Computed values

| Crystal | Space group | System | Theory | Remark | Result |
|---|---|---|---|---|---|
| Ga2O3 in the amorphous phase | - | Ga atom (bonded to 5 O at 1.89 to 1.99 Å), defect-free, melt-quenched sample 7 | r2SCAN with semicore states | such values missed their lab check; a learned potential made the glass | ⁷¹Ga quadrupolar coupling constant C_Q 21.4 MHz |
| oxidation of the Si–Ge bond in the SiGe cluster model Si(OH)3-Ge(GeH3)3 by H2O2 in aqueous solution | - | with 3 extra water molecules treated explicitly, 1 mol L⁻¹ etchant, oxidation via a multistep mechanism | r2SCAN-D4/SMD//B3LYP-D4 | this method missed its lab check; the change with temperature is unreliable; ωB97M-V's barriers for Ge and SiGe are far above those from measured etch rates | log10(k_Eyring/s⁻¹) per bond at 80 °C with 1 mol/L etchant 2.8 |
| reaction WCl5(gas) + 5/2 H2O(gas) ⟶ W(solid) + 5/4 O2(gas) + 5 HCl(gas) | - | - | rev-vdW-DF2 | this method missed its lab check, putting depositions too far uphill | reaction energy (electronic) 6.77 eV; ΔG at 200 °C with each gas at 1 bar 4.67 eV; ΔG at 300 °C with each gas at 1 bar 4.33 eV; ΔG at 400 °C with each gas at 1 bar 3.99 eV |
| clean RuO2(110) slab | - | etch step SF6(g) → 2 F (each on 1 Ru) + SF4 (near the surface, with no covalent bond to it) (SF6 breaking its S-F bond), in-plane supercell area: 1.18 nm2 | rev-vdW-DF2//r2SCAN+rVV10 | not checked against measurements; its electronic state is in doubt; r2SCAN+rVV10's magnetism here may be an artefact | forward activation barrier starting from the adsorbed reactant 0.03 eV; transition state energy with respect to the separated reactants -0.35 eV; transition-state energy relative to the final state, ETS − EFS 1.57 eV; max_(i<j) (Ej − Ei) along the reaction path 0.03 eV |
| GaP (gallium phosphide) | - | Va_Ga-Te_P, charge -2, atom: P with 3 Ga at 2.31 to 2.32 Å, 2.2 Å from the defect | PBEsol ΔSCF on r2SCAN geometries | such values missed their lab check, which had only other elements; one k-point can split like atoms by about 0.3 eV | EB(P 2p) − EB(P 2p, perfect crystal) -1.27 eV |
| RuAl (ruthenium aluminide) | No. 221 | Ti diffusion via vacancies, starting from an Ti_Ru–V_Ru pair, whose minimum-energy arrangement puts Ti on the Al sublattice | r²SCAN | - | titanium Bader net charge in the minimum-energy state 1.41 e; magnetic moment of the titanium atom in the minimum-energy configuration 0 μ_B; defect relaxation volume in the ground state 4.2 Å^3; d_min(Ti-Ru) in the lowest-energy configuration 2.48 angstrom; d_min(Ti-Al) in the lowest-energy configuration 2.83 angstrom |
| AlN (aluminum nitride) | - | Li_Al-Ge_Al, charge +1, spin 1, about C1 symmetry, nucleus: Ge with 4 N at 1.82 to 1.89 Å, part of the defect, 5.01 Å from the atom with the most spin | HSE | the ground state is unsure; the isotropic part lacks core polarization | isotropic ⁷³Ge hyperfine constant 0.35 MHz; anisotropic ⁷³Ge hyperfine coupling constant b (A∥ = a + 2b) -0.04 MHz |
| layered hexagonal (held flat) GaN with Mg on 8.33% of the cation sites and Sn on 8.33% of the cation sites | - | stress-free, one quasi-random Ga40Mg4Sn4N48 cell | r²SCAN | the same calculation in HSE06 missed its lab check | theoretical band gap (counting any defect levels) 1.34 eV |